Task: estimate the DFT (r2SCAN) result for monoclinic titanium oxyfluoride (space group Pm).
Answer: E_compound − E_competing phases 34 meV atom⁻¹

Task: estimate the DFT (r2SCAN) result for NaMgNbO4 (space group P3).
Answer: E_compound − E_competing phases 49 meV atom⁻¹

Q: What does r2SCAN+rVV10 give for orthorhombic intermetallic Nb2Cd (space group Fmmm)?
A: The E_compound − E_competing phases is 50 meV atom⁻¹ and the density of states at the Fermi level is 0.71 per eV per atom.

Task: estimate the DFT (r2SCAN) result for hexagonal actinium trihydride (space group P63/m).
Answer: E_compound − E_competing phases 111 meV atom⁻¹

Q: What does DFT (r2SCAN) give for rhombohedral lanthanum aluminum hydride LaAlH6 (space group R-3)?
A: The E_compound − E_competing phases is -52 meV atom⁻¹.

Q: What does r2SCAN+rVV10 give for triclinic S3O8 (space group P1)?
A: The E_compound − E_competing phases is 40 meV atom⁻¹.

Task: estimate the DFT (r2SCAN) result for monoclinic Al8Ca4TeSe15 (space group P2).
Answer: E_compound − E_competing phases 11 meV atom⁻¹

Q: What does DFT (r2SCAN) give for trigonal radium palladium hydride RaPdH2 (space group P3121)?
A: The E_compound − E_competing phases is -12 meV atom⁻¹.